Computed values

an O vacancy with added H near the interface of Al2O3 on GaN(0001), 1.1 Å into the amorphous Al2O3 from interface 1, the Ga face, (0001), of GaN against Al2O3 / HSE06 (remark: one site in one model; includes a wider rearrangement of the stack; a lower structure may be missing; not checked against measurements) / Eb,H (positive if bound) w.r.t. interstitial H 5.1 Å into amorphous Al₂O₃ at EF = GaN mid-gap -0.84 eV